Compound	Space group	Functional	Remark	Highest zone-center phonon [cm⁻¹]
AsGa2In2P3	P-4m2	HSE06	without LO-TO splitting	359